According to r²SCAN+rVV10, SiH2(NHtBu)2 adsorbed on bare Ta(110) (0.81 intact molecules per nm²) (remark: at best metastable, as a reacted form is lower in r2SCAN+rVV10) has a Q_Bader(adsorbate), net of -0.96 e and a Δφ upon adsorption of -1.57 eV.

At the rev-vdW-DF2 level, Al(iPr-amd)(CH3) adsorbed on Al/Cu-terminated θ-CuAl2(101) (iPr-amd: N,N'-diisopropylacetamidinate) shows an adsorbate net charge from Bader charge analysis of 0.36 e, an adsorption-induced work function change at a coverage of one adsorbate per 1.88 nm² of -0.94 eV and a highest-frequency harmonic mode of the adsorbate of 3058 1/cm.

According to rev-vdW-DF2, Si3H8* on CH3-precovered Si-terminated t-WSi2(112) (4.8 CH3 per nm²) (A = 1.24 nm²) has an adsorbate net charge from Bader charge analysis of 0.00 e, a work function shift upon adsorption of 0.03 eV and a highest-frequency harmonic mode of the adsorbate of 2157 1/cm.

At the r²SCAN+rVV10 level, AsH3/Si(111):Cl, with each top-layer Si bonded to a single Cl (0.87 intact molecules per nm²) shows a Q_Bader(adsorbate), net of 0.01 e and an E_vac(after adsorption) − E_vac(before adsorption) of -0.01 eV.

At the rev-vdW-DF2 level, Al(N(CH3)2) adsorbed on Al/Rh-terminated RhAl(110) precovered with 4.0 Cl per nm² (1.01 nm² cell) shows an adsorbate net charge from Bader charge analysis of 1.29 e, a work function shift upon adsorption of -0.29 eV and a highest-frequency harmonic mode of the adsorbate of 3028 1/cm.

According to rev-vdW-DF2, Al(CH3)3F adsorbed on RuAl(110) exposing both Al and Ru atoms (remark: a bond is so stretched that an adsorbate may be little more than its pieces; some starts fell apart, so it may be short-lived) has an adsorbate net charge from Bader charge analysis of -0.57 e, an adsorption-induced work function change at a coverage of one adsorbate per 1.01 nm² of -0.05 eV and a highest-frequency harmonic mode of the adsorbate of 3006 1/cm.

At the rev-vdW-DF2 level, cyclo[CH(SiI2)CHCHCHCH] on Mo/Si-terminated (110)-oriented tetragonal MoSi2 (remark: some starts fell apart, so it may be short-lived) shows an adsorbate net charge from Bader charge analysis of -1.73 e, an adsorption-induced work function change at a coverage of one adsorbate per 1.25 nm² of 0.24 eV and a highest-frequency harmonic mode of the adsorbate of 3082 1/cm.

At the r²SCAN+rVV10 level, CH4/β-Si3N4(0001) with 6.0 Cl nm⁻² and 6.0 NH nm⁻² (0.67 intact molecules per nm²) shows a Q_Bader(adsorbate), net of 0.00 e and an E_vac(after adsorption) − E_vac(before adsorption) of -0.02 eV.

At the rev-vdW-DF2 level, the PtF/Pt(111) adsorption system shows an adsorbate net charge from Bader charge analysis of -0.15 e, an adsorption-induced work function change at a coverage of one adsorbate per 1.29 nm² of 0.47 eV and a highest-frequency harmonic mode of the adsorbate of 581 1/cm.

According to rev-vdW-DF2, Rh(hfac)(CO)2 adsorbed on Rh(111) precovered with 4.5 C2H5 per nm² (1.57 nm² cell, hfac: hexafluoroacetylacetonate) has an adsorbate net charge from Bader charge analysis of -0.67 e, a work function shift upon adsorption of 0.40 eV and a highest-frequency harmonic mode of the adsorbate of 3140 1/cm.

At the r²SCAN+rVV10 level, NF3 on unpassivated, bare Cu(100) (0.99 intact molecules per nm²) (remark: at best metastable, as a reacted form is lower in r2SCAN+rVV10) shows a Q_Bader(adsorbate), net of -0.05 e and a Δφ upon adsorption of -0.21 eV.

At the rev-vdW-DF2 level, Ru(CH2CHCH2)2(cod) adsorbed on Ru(0001) precovered with 7.5 O per nm² (1.59 nm² cell, cod: 1,5-cyclooctadiene) shows an adsorbate net charge from Bader charge analysis of 0.37 e, a work function shift upon adsorption of -1.63 eV and a highest-frequency harmonic mode of the adsorbate of 3142 1/cm.